First-principles data

formula; system; theory; remark; result
SiH4 adsorbed on Si(100)-(2×1), with one F on each dimer atom; coverage 0.85 per nm², intact; RPBE-D3//r²SCAN+rVV10; not checked against measurements; adsorption energy (negative if bound) -0.16 eV
bare (110) face of tungsten; "reaction Hf(OtBu)4 → Hf(OtBu)3* + OtBu* (Hf(OtBu)4 = tetrakis(tert-butoxo)hafnium) at a full inhibitor layer of pyridine (bound by pyridine → C5H4N* + ½ H2; 4.7 per nm²), 1.48 nm² cell, gas at 10 Pa"; transition-state theory on optB88-vdW//r²SCAN+rVV10; "not checked against measurements; a structure isn't fully relaxed; from a constrained structure, not a true saddle; the inhibitors move aside, over an unknown barrier; with estimated vibrations"; base-10 logarithm of the unimolecular rate constant from the adsorbed state in s⁻¹ at 250 °C -43.4